Computed values

Within ωB97M(2) with measured sublimation enthalpies, the reaction Co(Me-amd)2(g) + 2 Al(CH3)3(g) → Co(s) + 2 Al(Me-amd)(CH3)2(g) + C2H6(g) (Me-amd: N,N'-dimethylacetamidinate) (remark: the same calculation in ωB97M-V missed its lab check) is found to have a Δ_rH(298 K) of -4.45 eV. Within PW6B95-D3(BJ)//ωB97X-D3(BJ), an oxidative-addition intermediate for RhCl(PF3)(g) + GeH4(g) → RhH(GeH3)Cl(PF3)(g) (spin multiplicity 3, containing both old and new bonds) (remark: not checked against measurements) is found to have a relative enthalpy ΔH at 298 K (isolated reactants taken as zero) of -57.1 kJ/mol. An O atom (bonded to H and C, and to Hf of the surface; donating an H bond to O) of intact adsorbed iPrOH on clean m-HfO2(001) (adsorption density 0.95 nm⁻²) was studied in r²SCAN+rVV10 (remark: the surface is metastable, as it has a lower form; at best metastable, as a reacted form is lower; a bond of the surface opens), where its d(O–H) equals 1.03 Å, its d(O–C) equals 1.48 Å, its length of the O-Hf bond to the substrate equals 2.17 Å, its H···O distance as donor D in D–H···O equals 1.58 Å and its height h above the top non-H atom of the adsorbate-free slab equals 0.6 Å. rock-salt MgO with 1 B and 1 Li on Mg sites in a 16-formula-unit supercell (T = 0 K, single domain, strain fixed at the zero-stress geometry, most favorable configuration found, SG Cm, pseudocubic a ≤ b ≤ c) was studied in r²SCAN+rVV10 with PBEsol's Born charges and ε∞ (remark: this method missed its lab check; r2SCAN+rVV10 misses the rise in permittivity seen in real (Be,Mg)O films), where its lowest principal static dielectric constant equals 9.16, its intermediate principal component of the diagonalized static dielectric tensor equals 9.58 and its largest eigenvalue of the static dielectric tensor equals 10.1. Within HSE06 on r²SCAN geometries, an H atom (neighbours Ga at 1.73 Å (which has 2 O), Zn at 1.78 Å (4 O), Zn at 2.24 Å (4 O); nearest O at 2.66 and 2.67 Å) at an O vacancy holding one H (charge 0; as H on metal; the missing O was bonded to 1 Ga and 2 Zn; nearest metals Zn at 1.6 Å, Zn at 1.8 Å, Ga at 2.2 Å, Zn at 3.3 Å and Ga at 3.3 Å) in low-density a-InGaZnO4 (ρ = 5.53 g/cm³) (remark: not checked against measurements; a learned potential made the glass; this form is never the stable one in HSE06) is found to have an isotropic hyperfine coupling a_iso(¹H) of 97 MHz, a ¹H A-tensor principal value (smallest by absolute value) of 92.0 MHz, a principal ¹H hyperfine coupling constant of intermediate magnitude of 93.0 MHz and a principal ¹H hyperfine coupling constant of greatest magnitude of 106 MHz. interstitial B in the Cu(110) subsurface (B coverage of 1.8 atoms/nm², most favorable site at most 2.15 Å beneath the surface) was studied in RPBE on rescaled rev-vdW-DF2 geometries (remark: the same calculation in rev-vdW-DF2 missed its lab check on pure metals; a host atom moved far off its site), where its reaction energy ΔE for BH3(g) → absorbed B + 3/2 H2(g) (ΔE < 0 exothermic) equals 0.36 eV and its relative energy vs. surface B equals -0.01 eV. BCl3 adsorbed on AlN(10-10), with one OH on each top Al and one H on each top N (coverage 1.08 per nm², intact) was studied in rev-vdW-DF2//r²SCAN+rVV10 (remark: not checked against measurements; the surface is metastable, as it has a lower form; a bond of the surface opens), where its adsorption energy (negative if bound) equals -1.46 eV. Within hybrid DFT (HSE06), a V_O-N_O pair in zircon (ZrSiO4) (charge +2, spin 1/2, about Cs symmetry, nucleus: O with 1 Si at 1.63 Å and 2 Zr at 2.10 to 2.37 Å, 2.94 Å from the atom with the most spin, mean of 2 alike) is found to have a principal component of A(¹⁷O) with the smallest absolute value of -2.27 MHz, an oxygen-17 hyperfine interaction tensor eigenvalue with the middle absolute value of -2.34 MHz, a ¹⁷O principal hyperfine coupling constant (largest in magnitude) of -9.65 MHz and a core contribution to the ¹⁷O Fermi contact term of 1.80 MHz. CH3CH(CH3)OH* → CH3C(CH3)OH* + H* on Mo(110) precovered with 1.8 CH2CHCHCH2/nm² (in-plane cell area 1.12 nm²) was studied in r²SCAN+rVV10//rev-vdW-DF2 (remark: the same calculation in rev-vdW-DF2 missed its lab check on clean surfaces' barriers; the layer has a lower arrangement that the search missed), where its reaction barrier measured from the adsorbed reactant equals 1.01 eV and its change in apparent activation energy relative to the clean surface, both measured from the gas phase equals 0.33 eV. Be on Ca's site next to a vacancy of Ca in CaF2 (Fm-3m) (in the lowest form on its migration path) was studied in DFT (PBEsol) (remark: not checked against measurements), where its relaxation volume in charge state -2 with the Fermi level at the valence band maximum equals 15.8 Å^3 and its relaxation volume at charge -2, Fermi level at the bottom of the conduction band equals -5.9 Å^3. Within DFT (LDA), layered hexagonal (held flat) AlN with Be on 4.17% of the cation sites and Ti on 4.17% of the cation sites (stress-free, one quasi-random Al44Be2Ti2N48 cell) (remark: not checked against measurements) is found to have a unit-cell edge length a of 3.268 Å and a cell parameter c of 4.118 Å. A Zn atom (bonded to 4 O; 3.68 Å from the defect) at an O vacancy (charge +2; the missing O was bonded to 1 Ga and 2 Zn; nearest metals Zn at 1.8 Å, Ga at 2.4 Å, Zn at 2.5 Å, Zn at 2.7 Å and Ga at 2.8 Å) in amorphous multicomponent oxide with In, Ga and Zn cations in a mole ratio of 1:3:6 was studied in LAK on r²SCAN geometries (remark: such values missed their lab check; a learned potential made the glass; includes a lasting rearrangement of the glass), where its electric quadrupole interaction constant C_Q(⁶⁷Zn) equals 22.1 MHz.